Simulation summary

Compound & Space group & Case & Theory & Remark & Result \\
\hline
bixbyite In2O3 & - & defect pair of a vacancy on the indium sublattice and a vacancy on the oxygen sublattice, charge 0, spin 1/2, on the In site with 6 O at a mean 2.19 Å, about C1 symmetry, nucleus: O with 4 In at 2.18 to 2.24 Å, 2.66 Å from the atom with the most spin & PBEsol on HSE06 geometries & this charge is never the stable one & Fermi contact hyperfine coupling a_iso of ¹⁷O -7.25 MHz; A_dip(¹⁷O) (A∥ = A_iso + 2A_dip) -17.2 MHz; nuclear quadrupole coupling constant of ¹⁷O -1.15 MHz; local spin population from Voronoi analysis 0.105 electrons \\
the gas-phase silylation SiCl4 + Si2H6 → SiH3SiCl3 + SiH3Cl & - & - & transition-state theory with Eckart tunneling on PW6B95-D3(BJ)//ωB97X-D3(BJ) & not checked against measurements & log10 rate constant (cm3 molecule-1 s-1, 100 °C, high-P limit) -48.1; log10 rate constant (cm3 molecule-1 s-1, 200 °C, high-P limit) -40.9; log10 rate constant (cm3 molecule-1 s-1, 300 °C, high-P limit) -36.2; log10 rate constant (cm3 molecule-1 s-1, 400 °C, high-P limit) -32.8 \\
HfO2 in the polar orthorhombic Pca2_1 structure with Y replacing 12.5% and Si replacing 6.25% of the cations, charge-balanced by vacancies on 3.12% of the O sites & - & mechanically free, single Hf26Y4Si2O62 SQS, monodomain, long axis as 1, polarization as 3, sign of P taken from the fluorite reference & r2SCAN+rVV10 & not checked against measurements; the polar phase is strongly distorted & piezoelectric strain constant d31 -6.6 pm/V; piezoelectric strain constant d32 -2.3 pm/V; piezoelectric strain constant d15 -1.3 pm/V; piezoelectric strain constant d24 10.0 pm/V \\
α-cristobalite SiO2(101) with 4.9 Si-H per nm² & - & reaction Si-H* + BuSH → Si-SBu* + H2 (BuSH = butanethiol), 1.63 nm² cell & r2SCAN+rVV10 & - & H-H separation at the saddle point (bond formed in the reaction) 1.14 Å; d_TS(S–Si) of the bond formed in the reaction 2.44 Å; d_TS(Si–H) of the bond cleaved in the reaction 1.67 Å; d_TS(S–H) of the bond cleaved in the reaction 1.52 Å; minimum possible magnitude of the transition state's imaginary frequency 1038 1/cm; ΔZPE‡ relative to the separated reactants -0.05 eV \\
amorphous Ga2O3 & - & one He atom, at one cell's bottleneck, in a ring of 5 Ga and 5 O atoms, centred 1.52 Å from the nearest atom of the undisturbed glass, closest contact He to O 1.98 Å & r2SCAN on r2SCAN+rVV10 geometries & not checked against measurements; a learned potential made the glass & permeation activation energy E_P (maximum along the most favorable pathway through the glass, measured from the free gas) 1.86 eV; diffusion activation energy E_D (maximum along the most favourable pathway through the glass, measured from the most stable site) 1.69 eV \\
reaction Ru(tmm)(CO)* → Ru(tmm)* + CO* on Ru/Si-terminated CsCl-type RuSi(110) & - & tmm: trimethylenemethane & rev-vdW-DF2 & - & ruthenium-carbon distance in the activated complex (bond being broken) 2.53 Å; abs(ν_imag) at the TS, rigid slab 82 1/cm; Bader charge on the adsorbate in the transition state (net) -0.37 e; E_ZPE(TS) − E_ZPE(IS) 0.04 eV \\
beta-N4Si3 & - & platinum interstitial defect, ground-state configuration in each charge state & HSE06 & not checked against measurements & P_min (q = 0), lowest principal value of the elastic dipole tensor P_ij (P > 0 for expansion) 4.4 eV; intermediate principal elastic dipole component, charge 0 (sign convention: positive = expansive) 4.4 eV; largest principal value of the elastic dipole tensor in charge state 0 (positive for lattice expansion) 8.0 eV \\
complexation reaction [Ge(OH)4] + C2H4O2 → [Ge(C2H3O2)(OH)3(H2O)] in water & - & ligand, in any protonation state: acetate & LC-ωPBE-D3(BJ)/SMD//B3LYP-D4 with no outer waters & not checked against measurements, and ωB97M-V/SMD's mean absolute error on binding constants is 8.1 log units & decimal logarithm of the equilibrium constant K at 25 °C -6.5 \\
wurtzite BeO & P63mc & C on Be's site, charge +2, no free-carrier scattering, averaged over directions & PBEsol (partly with r2SCAN force constants) + T-matrix and Boltzmann transport & the same calculation in r2SCAN missed its lab check on dopants that give free carriers; the defect's scattering is probably a little low & κ_lat(300 K) at a defect concentration of 1×10¹⁷ cm⁻³ 370 W m⁻¹ K⁻¹; κ_ph (T = 300 K, n_def = 1 × 10¹⁸ cm⁻³) 365 W m⁻¹ K⁻¹; lattice thermal conductivity at 300 K for a defect concentration of 1 × 10¹⁹ cm⁻³ 323 W m⁻¹ K⁻¹; κ_latt(300 K) at a defect concentration of 1×10²⁰ cm⁻³ 192 W m⁻¹ K⁻¹; κ_lat(300 K) at a defect concentration of 1×10²¹ cm⁻³ 92.8 W m⁻¹ K⁻¹ \\
O_i defect in amorphous In-Zn oxide, cation ratio In:Zn = 5:1 & - & at a site where it rests at charge 0 as a peroxide ion, with O bonded to In at 2.26 Å, In at 2.33 Å, and O bonded to Zn at 2.06 Å, In at 2.29 Å, In at 2.36 Å, Fermi level at the conduction band minimum, against ½O2 & r²SCAN & a learned potential made the glass; not checked against measurements, and a related check on crystals missed; a single hole may be bound too weakly; one site in one model & formation energy in charge state -1 -0.05 eV \\
polar orthorhombic (Pca21) ZrO2 with Ga on 6.25% of the cation sites and F on 3.12% of the anion sites & - & stress-free, one quasi-random Zr30Ga2O62F2 cell, single domain, axis 1 the long one and 3 along the polarization as counted from fluorite & HSE06 & not checked against measurements & C44 81 GPa; C55 63 GPa; C66 102 GPa \\
amorphous InGaZnO4 (cooled at 3 K/ps) & - & In atom (bonded to 4 O and 1 H; to 5 O without the defect; 1.35 Å from the defect) at an O vacancy holding one H (charge -1; as H on metal; the missing O was bonded to 2 In, 1 Ga and 1 Zn; nearest metals In at 1.3 Å, In at 2.1 Å, Ga at 2.3 Å, Zn at 2.7 Å and Ga at 3.4 Å) & r²SCAN & such values missed their lab check, which had only other elements; a learned potential made the glass; metals trap two of the electrons, and in HSE06 such forms are almost never as stable as charge +1 & ¹¹⁵In quadrupole coupling C_Q (eQV_zz/h) 261 MHz; EFG tensor asymmetry 0.30 \\
t-O2Zr & - & zirconium-site gallium, μ_i = μ_i(pure element) for every species & HSE06 & a hybrid suits this metal reservoir poorly; not checked against measurements & defect formation enthalpy with the Fermi energy at midgap 5.81 eV; preferred defect charge q with the electron chemical potential at mid-gap -1 e; E_f(q = +1, E_F = E_VBM) 5.70 eV; E_f(q = -1, E_F = E_VBM) 8.68 eV; E_f(q = -3, E_F = E_VBM) 19.47 eV \\
gaseous Se(NMe2)2 & - & name: bis(dimethylamido)selenium & ωB97X-D3(BJ) & - & energy of zero-point vibrations 4.513 eV \\
bare Si(100), with buckled dimers (p(2×2)) & - & Cl atom (bonded to Si of the surface; 1.6 Å above the adsorbate-free surface's top heavy atom) of reacted InCl3 (split into In (on Si) and 3 × Cl (on Si)), coverage 0.85 per nm² & r2SCAN+rVV10 & other products may be lower & Cl–Si(surf) bond length 2.09 Å \\
dissociative (e,2e) reaction of gas-phase GaH3(NH3) leading to neutral GaH2(NH3) and the H⁺ ion & - & - & B2GP-PLYP-D3(BJ)//ωB97X-D3(BJ) & not checked against measurements & thermodynamic threshold energy at 0 K 17.07 eV \\